| crystal | case | theory | remark | result |
|---|---|---|---|---|
| non-crystalline In-Zn oxide of metal composition In:Zn = 1:5 | O atom (neighbours Zn at 1.91 Å (which has 3 O), Zn at 1.93 Å (4 O), Zn at 2.02 Å (4 O), Zn at 2.03 Å (4 O)), sample 4, generated by quenching, no defect introduced | HSE06 ΔSCF on r2SCAN geometries | not checked against measurements; a learned potential made the glass | oxygen 1s core-level binding energy minus its mean value in the film without defects 0.22 eV |
| a-InGaZnO (In:Ga:Zn = 1:4:1) | O atom (neighbours Ga at 1.81 Å (which has 4 O), Zn at 1.93 Å (4 O), Ga at 2.02 Å (4 O); 2.62 Å from the defect) at interstitial H (charge -1; as H on metal; nearest metals Ga at 1.6 Å, Zn at 2.7 Å, Ga at 3.1 Å, Ga at 3.2 Å and Zn at 3.3 Å) | HSE06 ΔSCF on r2SCAN geometries | not checked against measurements; a learned potential made the glass; usually not the lowest form at this charge; without the cell's charged background, about 0.2 eV higher per unit of positive charge | oxygen 1s core-level binding energy minus its mean value in the film without defects -0.54 eV |
| monoclinic HfO₂(001) after amination, with bridge-bonded NH₂ at 3.8 nm⁻² and bridge-bonded OH at 3.8 nm⁻² | O atom (in ClMoO2; bonded to Mo) of the adsorbed product of the step N-H* + MoO2Cl2 → N-MoO2Cl* + HCl, at a coverage of 0.95/nm² | HSE06 ΔSCF on r2SCAN+rVV10 geometries | its lab check passed, but had no case like this; the surface is metastable, as it has a lower form; the product may have lower forms | XPS chemical shift of O 1s from the substrate component 0.76 eV |
| amorphous Al2O3 on β-Ga2O3(-201) | O atom (bonded to 3 Ga at 1.86 to 2.05 Å; 2.1 Å from the defect's centre; 1.6 Å into the β-Ga2O3 from the interface) at an O vacancy (charge +2; 3.1 Å into the β-Ga2O3 from the interface) in a stack | r2SCAN ΔSCF on HSE06 geometries | atoms' shifts narrowly missed their lab check; one small model of the interface; the glass has partly ordered | O 1s core-level shift relative to the same atom in the defect-free structure 0.89 eV |
| a-HfO₂/ML-WSe₂ | O atom (bonded to 1 H at 0.96 Å and 2 Hf at 2.07 to 2.19 Å; 2.6 Å from the defect's centre; 1.6 Å into the amorphous HfO2 from the interface) at interstitial H (charge -1; 1.2 Å into the amorphous HfO2 from the interface) in a stack | HSE06 ΔSCF on HSE06+D3(BJ) geometries | atoms' shifts narrowly missed their lab check; one small model of the interface | O 1s core-level shift relative to the same atom in the defect-free structure -0.56 eV |
| non-crystalline In-Ga oxide of metal composition In:Ga = 1:2 | O atom (of those within 4 Å) whose 1s level changes most at an O vacancy holding one H (charge +1) | LAK ΔSCF on r2SCAN geometries | not checked against measurements; a learned potential made the glass; without the cell's charged background, about 0.2 eV higher per unit of positive charge; some sites aren't minima in HSE06; some sites include a lasting rearrangement of the glass | average O 1s binding energy of the 11 sites bonded to 1 In and 2 Ga minus the average for O in the defect-free film 0.24 eV |
| glassy In₂O₃ | O atom (of a hydroxyl; neighbours In at 2.21 Å (which has 6 O), In at 2.24 Å (6 O), In at 2.25 Å (6 O); H at 0.969 Å; 0.97 Å from the defect) at two interstitial H from a split H2 (charge 0; as one H on metal and a hydroxyl; the metals nearest to either H are In at 1.7 Å, In at 2.7 Å, In at 2.8 Å, In at 2.9 Å and In at 3.2 Å) | LAK ΔSCF on r2SCAN geometries | a learned potential made the glass; includes a lasting rearrangement of the glass | oxygen 1s core-level binding energy minus its mean value in the film without defects 2.03 eV |
| (111)Si/SiO₂ structure (model no. 2) | O atom (bonded to 2 Si at 1.61 to 1.63 Å with an angle of 142°; 3.0 Å from the defect's centre; 1.3 Å into the amorphous SiO2 from the interface) at a Si dangling bond (backed by three O) (charge 0; spin moment 1 μB; 1.2 Å into the amorphous SiO2 from the interface) in a stack | HSE06 ΔSCF | atoms' shifts narrowly missed their lab check; one small model of the interface; the mean of any spin-split line | core-level shift (CLS) of O 1s from its mean binding energy inside the pristine (defect-free) amorphous SiO₂ -0.73 eV |